{"formula": "Au5Ag4", "sg": "I4/mmm", "case": "Cu substituting for Au (next to 4 Ag and 8 Au), 1 in 15", "xc": "PBEsol", "electronic DOS in a window of about ±0.4 eV centered on the Fermi energy [states/eV per atom]": 0.273}
{"formula": "Bi3 Sb1 Y4", "sg": "No. 13", "xc": "HSE06", "formation enthalpy [eV per atom]": -1.22}